La2HfZrP4 (space group P2/m) was studied in r2SCAN meta-GGA, where its shear modulus of elasticity equals 65.4 GPa, its modulus of elasticity in tension equals 163 GPa, its lateral contraction ratio ν equals 0.25, its mass per unit volume equals 6.26 g/cm3, its incompressibility K equals 106 GPa and its universal elastic anisotropy (A_U) equals 0.95. Al2BaP2 (space group P21/m, monoclinic) was studied in r2SCAN meta-GGA, where its r2SCAN band gap before spin-orbit correction equals 0.29 eV. Ba3CuAu3 (space group Imm2) was studied in r2SCAN meta-GGA, where its Ba 5d projected DOS at the Fermi level (states/eV per Ba atom) equals 0.88, its Cu 3d projected DOS at the Fermi level (states/eV per Cu atom) equals 0.062 and its Au 5d projected DOS at the Fermi level (states/eV per Au atom) equals 0.044. Within r²SCAN+U, Mn7F18 (space group P-1) is found to have a total magnetic moment per atom of 1.24 Bohr magnetons per atom. Within r2SCAN meta-GGA, BiMg5Rh6 (space group Cmmm, orthorhombic) is found to have an atomic volume of 15.3 Å3/atom. MoPd2Pt3 (space group Cmmm) was studied in r2SCAN meta-GGA, where its mean imaginary part of the interband dielectric function from 800 to 2500 nm equals 69. Within r²SCAN+rVV10, SrSc2Se4 (space group P2/m) is found to have an average Bader volume of Sr of 19.4 Å^3, an average Bader volume of Sc of 10.7 Å^3 and an average Bader volume of Se of 36.4 Å^3. Within r²SCAN shifted to the HSE06 gap, Cr2Na3S6Y (space group C2/m, monoclinic) is found to have a direct absorption onset at α = 1 μm⁻¹ of 2.83 eV, a theoretical absorption threshold measured from the band-gap energy of 0.20 eV, a direct absorption onset at α = 10 μm⁻¹ of 2.88 eV, a direct optical absorption coefficient α at λ = 589 nm of 0.00 per μm and an ideal solar cell efficiency for a 0.5 μm thick absorber with direct absorption only of 6.0 %. Within r2SCAN meta-GGA, HfV14W (space group Cmmm, orthorhombic) is found to have a density of electronic states at ε_F of 1.25 per eV per atom. tetragonal AuCsI3 perovskite was studied in r²SCAN+rVV10, where its VB1–VB2 splitting equals 0.39 eV. Li3S3SeTa (space group R3m, rhombohedral) was studied in r²SCAN+rVV10 shifted to the HSE06 gap, where its ordinary refractive index at 589 nm equals 2.01 and its n_c(589 nm) equals 2.08. Within r2SCAN meta-GGA, O8Pa2Te (space group C2/m, monoclinic) is found to have a mean Bader effective charge Q_B of Pa of 3.06 e, a mean Bader effective charge Q_B of Te of 3.52 e and a mean Bader effective charge Q_B of O of -1.21 e.